Calculated properties

- lanthanum lutetium oxide (P$\bar{3}$m1): AM05 directionally averaged hole effective mass (harmonic mean) 5.657 m_0